Simulation summary

r²SCAN run on Hf2Be2In [P4/mbm], (211) surface finished: work function Φ = 4.28 eV
r²SCAN run on Ti5Si3 [P63/mcm], (10-12) surface finished: work function Φ = 4.08 eV [observed: Ti5Si3 (P63/mcm): work function = 3.71 eV]
r²SCAN run on ZrVMo [Imma], (110) slab finished: work function Φ = 3.80 eV
r²SCAN run on CrAu4 [I4/m], (110) surface finished: work function Φ = 4.89 eV